Simulation summary

Q: What does GGA-PBEsol give for PbCaRu2O6 [I-42m] (remark: doubtful: it includes the strain energy of another functional's geometry)?
A: The E_form is -1.41 eV/atom.

Q: What does r²SCAN give for WMoS2Te2 [P-6m2] (remark: doubtful: it includes the strain energy of another functional's geometry)?
A: The E_form is -0.43 eV/atom.